Computed values

rVV10 gives Cu5 Pd4 (space group Immm) an average DOS within approximately ±0.2 eV of the Fermi level of 0.492 states/eV per atom.
HSE06 gives C1 Ga2 La1 Os2 (space group P4/mmm) an average DOS within approximately ±0.2 eV of the Fermi level of 0.447 states/eV per atom, a shear modulus (VRH average) of 114.3 GPa, an aggregate Young's modulus Y (VRH) of 282.6 GPa, an elastic modulus C11 of 390.9 GPa, an elastic modulus C12 of 154.0 GPa and an elastic modulus C13 of 80.48 GPa.
rMS-RPBEl predicts that U2W (space group I4/mmm) has an average DOS within approximately ±0.2 eV of the Fermi level of 2.190 states/eV per atom and a Fermi-surface average of v_F of 2.368 10⁵ m/s.
HSE06 predicts that Se1 Tl2 (space group P-3m1) (lattice fixed to that of In2Se) has an average DOS within approximately ±0.2 eV of the Fermi level of 0.134 states/eV per atom.
PBEsol predicts that Ni1 Sc5 (space group C2/m) (under an applied pressure of 8 GPa) has an average DOS within approximately ±0.2 eV of the Fermi level of 1.142 states/eV per atom.
PBEsol gives Ir4 Nb5 Pd1 (space group P4/mmm) (-1% axial strain in the [001] direction) an average DOS within approximately ±0.2 eV of the Fermi level of 0.803 states/eV per atom, an elastic strain energy of 1.778 meV per atom and a σ (uniaxial, tension positive) of -3.322 GPa.
HSE06 gives N1 Pt1 S1 Sc1 (space group P4/mmm) an average DOS within approximately ±0.2 eV of the Fermi level of 0.169 states/eV per atom and a Fermi-surface average of v_F of 14.13 10⁵ m/s.
BEEF-vdW predicts that Ag1 Co3 In2 Ni2 (space group R3m) has an average DOS within approximately ±0.2 eV of the Fermi level of 1.357 states/eV per atom, a spin polarisation near the Fermi level of -69.37 % and a maximum local spin moment of 1.479 μ_B.
N12 predicts that Cu1 Se1 (space group I4/m) has an average DOS within approximately ±0.2 eV of the Fermi level of 0.344 states/eV per atom.
r2SCAN predicts that LiZn5Ga4 (space group R-3m) has an average DOS within approximately ±0.2 eV of the Fermi level of 0.272 states/eV per atom.
WC predicts that rock-salt ScN has an average DOS within approximately ±0.2 eV of the Fermi level of 0.025 states/eV per atom.
BEEF-vdW gives Co2 Ga1 Ge1 (space group Fm-3m) an average DOS within approximately ±0.2 eV of the Fermi level of 0.380 states/eV per atom, a Fermi-surface average of v_F of 4.861 10⁵ m/s, a spin polarisation near the Fermi level of 28.93 %, a shear modulus (VRH average) of 49.07 GPa, an aggregate Young's modulus Y (VRH) of 133.5 GPa and an elastic modulus C11 of 231.0 GPa.
PBEsol predicts that Al2 Ni1 Ru1 (space group P4/mmm) (ε_biax = +2% in the (100) plane) has an average DOS within approximately ±0.2 eV of the Fermi level of 0.260 states/eV per atom, a Fermi-surface average of v_F of 5.734 10⁵ m/s, an elastic strain energy of 11.62 meV per atom and a ⟨σ_∥⟩ (tension positive) of 7.276 GPa.
r2SCAN gives C1 Ga1 Mo2 (space group C2/m) an average DOS within approximately ±0.2 eV of the Fermi level of 0.541 states/eV per atom and an E − E(P63/mmc) of 42.15 meV per atom.
r2SCAN predicts that Co5 Mo1 (space group Cmmm) (biaxially strained by +3% in the (100) plane, cell otherwise fixed) has an average DOS within approximately ±0.2 eV of the Fermi level of 0.907 states/eV per atom, a spin polarisation near the Fermi level of -4.61 %, a maximum local spin moment of 1.782 μ_B and a ⟨σ_∥⟩ (tension positive) of 8.774 GPa.
r2SCAN gives Rh1 Zr1 (space group Pm-3m) an average DOS within approximately ±0.2 eV of the Fermi level of 0.897 states/eV per atom and a Fermi-surface average of v_F of 5.797 10⁵ m/s.
rSCAN predicts that Al4 Ta3 (space group Immm) has an average DOS within approximately ±0.2 eV of the Fermi level of 0.469 states/eV per atom.
PBEsol predicts that As1 Se4 Y5 (space group Immm) (lattice fixed to that of Sc5AsSe4) has an average DOS within approximately ±0.2 eV of the Fermi level of 0.349 states/eV per atom.
optB88-vdW gives Al3 Ta2 (space group Cmcm) (under an applied pressure of 10 GPa) an average DOS within approximately ±0.2 eV of the Fermi level of 0.545 states/eV per atom.
LDA predicts that Au1 F4 Rb1 (space group P4/mmm) (under an applied pressure of 5 GPa) has an average DOS within approximately ±0.2 eV of the Fermi level of 0.153 states/eV per atom.
vdW-DF-C09 predicts that Y2C electride (space group R-3m) (+2.25% shear strain between [11-20] and [0001]) has an average DOS within approximately ±0.2 eV of the Fermi level of 0.924 states/eV per atom, a Fermi-surface average of v_F of 2.259 10⁵ m/s, an elastic strain energy of 0.455 meV per atom and a shear stress component of 0.295 GPa.
PBEsol predicts that YCoSi2 (space group Cmcm) (on the lattice of LaCoSi2) has an average DOS within approximately ±0.2 eV of the Fermi level of 0.520 states/eV per atom.
HSE12 gives cubic Laves phase ZrCo2 (ε_biax = +0.5% in the (001) plane) an average DOS within approximately ±0.2 eV of the Fermi level of 0.588 states/eV per atom, an elastic strain energy of 0.450 meV per atom and a ⟨σ_∥⟩ (tension positive) of 1.085 GPa.
rev-vdW-DF2 gives Hf3 S1 Se1 Te4 (space group P3m1) (under an applied pressure of 4 GPa) an average DOS within approximately ±0.2 eV of the Fermi level of 0.288 states/eV per atom.
HSE12s predicts that Au2 Ga1 Sn2 (space group Cmc2_1) (+1.2% axial strain in the [010] direction) has an average DOS within approximately ±0.2 eV of the Fermi level of 0.225 states/eV per atom, an elastic strain energy of 0.772 meV per atom and a σ (uniaxial, tension positive) of 0.914 GPa.
Measurements on Ir (Fm-3m) find a shear modulus of 209.86 GPa, a Young's modulus of 517 GPa (polycrystal, annealed), a C11 of 600 GPa (fcc, single crystal, 298 K) and a C12 of 242 GPa (single crystal, 300 K). PBEsol predicts that Ir has an average DOS within approximately ±0.2 eV of the Fermi level of 0.924 states/eV per atom, a Fermi-surface average of v_F of 7.817 10⁵ m/s, a shear modulus (VRH average) of 243.8 GPa, an aggregate Young's modulus Y (VRH) of 605.2 GPa, an elastic modulus C11 of 648.7 GPa and an elastic modulus C12 of 259.8 GPa.
LDA+SOC predicts that Ca1 Cr1 F6 (space group R-3m) has an average DOS within approximately ±0.2 eV of the Fermi level of 0.833 states/eV per atom, a maximum local spin moment of 1.875 μ_B and a largest orbital moment magnitude on any atom of 0.144 μ_B.
HSE06 predicts that Ir2 Ni2 Ru3 (space group R-3m) (biaxially strained by +2% in the (10-10) plane, cell otherwise fixed) has an average DOS within approximately ±0.2 eV of the Fermi level of 0.865 states/eV per atom.
HSE06 predicts that Ag1 Al1 Cu1 Lu1 (space group F-43m) has an average DOS within approximately ±0.2 eV of the Fermi level of 0.270 states/eV per atom and a Fermi-surface average of v_F of 8.679 10⁵ m/s.
rev-vdW-DF2 predicts that Al2 Ir2 La1 (space group I4/mmm) has an average DOS within approximately ±0.2 eV of the Fermi level of 0.512 states/eV per atom.
PBEsol predicts that Nb1 Pd1 Ta1 (space group P4/nmm) (ε_biax = -1.5% in the (001) plane) has an average DOS within approximately ±0.2 eV of the Fermi level of 0.723 states/eV per atom, an elastic strain energy of 6.656 meV per atom and a ⟨σ_∥⟩ (tension positive) of -4.588 GPa.
HSE06 predicts that Ag1 Cl3 K1 (space group R-3c) (biaxially strained by +1.6% in the (0001) plane, cell otherwise fixed) (remark: doubtful: the run may have ended in a false, metastable or unconverged electronic or spin state) has an average DOS within approximately ±0.2 eV of the Fermi level of 0.227 states/eV per atom.